Calculated properties

We ran DFT-r2SCAN on the point defect V<sub>Se</sub><sup>0</sup> in Dy<sub>2</sub>MgSe<sub>4</sub> (Fd-3m) (remark: 4f moments left out) and found that its M<sub>tot</sub>(with vacancy) − M<sub>tot</sub>(pristine) is 0.00 Bohr magnetons.

We ran DFT-r2SCAN on the point defect V<sub>O</sub><sup>0</sup> in BaAlBO<sub>4</sub> (Cm) and found that its M<sub>tot</sub>(with vacancy) − M<sub>tot</sub>(pristine) is 0.00 Bohr magnetons.

We ran r2SCAN+rVV10 on a neutral Te vacancy in CuIn3Sb2Te2 (P-4m2) and found that its M<sub>tot</sub>(with vacancy) − M<sub>tot</sub>(pristine) is 0.00 Bohr magnetons.

We ran r2SCAN+rVV10 on the point defect V<sub>Mg</sub><sup>0</sup> in AgMg<sub>2</sub>AlTe<sub>4</sub> (I-42m) and found that its M<sub>tot</sub>(with vacancy) − M<sub>tot</sub>(pristine) is 1.96 Bohr magnetons.

We ran DFT-r2SCAN on the point defect V<sub>Zn</sub><sup>0</sup> in MnPtZn<sub>2</sub> (Pmmn) and found that its M<sub>tot</sub>(with vacancy) − M<sub>tot</sub>(pristine) is 0.15 Bohr magnetons.

When the point defect V<sub>Zr</sub><sup>0</sup> in ZrTeSe (P2<sub>1</sub>/m) is calculated with r2SCAN+rVV10, the M<sub>tot</sub>(with vacancy) − M<sub>tot</sub>(pristine) is 0.00 Bohr magnetons.

We ran r2SCAN+rVV10 on the point defect V<sub>O</sub><sup>0</sup> in scheelite-type KReO<sub>4</sub> and found that its M<sub>tot</sub>(with vacancy) − M<sub>tot</sub>(pristine) is 0.00 Bohr magnetons.

We ran DFT-r2SCAN on a neutral V vacancy in Sr3LaV3O10 (P4/mmm) and found that its M<sub>tot</sub>(with vacancy) − M<sub>tot</sub>(pristine) is -2.05 Bohr magnetons.

When the point defect V<sub>S</sub><sup>0</sup> in BiIn<sub>2</sub>GaS<sub>6</sub> (P2<sub>1</sub>/m) is calculated with r2SCAN+rVV10, the M<sub>tot</sub>(with vacancy) − M<sub>tot</sub>(pristine) is 0.00 Bohr magnetons.

We ran DFT-HSE06 on the point defect V<sub>S</sub><sup>0</sup> in Na<sub>2</sub>CdGeS<sub>4</sub> (Pmn2<sub>1</sub>) and found that its M<sub>tot</sub>(with vacancy) − M<sub>tot</sub>(pristine) is 0.00 Bohr magnetons.

When the point defect V<sub>Cu</sub><sup>0</sup> in stannite Cu<sub>2</sub>ZnSiSe<sub>4</sub> is calculated with DFT-r2SCAN, the M<sub>tot</sub>(with vacancy) − M<sub>tot</sub>(pristine) is 0.00 Bohr magnetons.

When the point defect V<sub>Se</sub><sup>0</sup> in Pb<sub>2</sub>GeTeSe<sub>2</sub> (P3m1) is calculated with r2SCAN+rVV10, the M<sub>tot</sub>(with vacancy) − M<sub>tot</sub>(pristine) is 0.00 Bohr magnetons.

We ran r2SCAN+rVV10 on the point defect V<sub>Ge</sub><sup>0</sup> in ZrGeTe<sub>3</sub> (R-3) and found that its M<sub>tot</sub>(with vacancy) − M<sub>tot</sub>(pristine) is 0.00 Bohr magnetons.

When the point defect V<sub>N</sub><sup>0</sup> in ScZr<sub>2</sub>N<sub>2</sub> (Immm) is calculated with DFT-r2SCAN, the M<sub>tot</sub>(with vacancy) − M<sub>tot</sub>(pristine) is 0.00 Bohr magnetons.

We ran r2SCAN+rVV10 on the point defect V<sub>Ge</sub><sup>0</sup> in GeTe<sub>2</sub> (I-42d) and found that its M<sub>tot</sub>(with vacancy) − M<sub>tot</sub>(pristine) is 0.00 Bohr magnetons.

When a neutral Ag vacancy in AgMgGaTe3 (Cm) is calculated with DFT-r2SCAN, the M<sub>tot</sub>(with vacancy) − M<sub>tot</sub>(pristine) is 0.00 Bohr magnetons.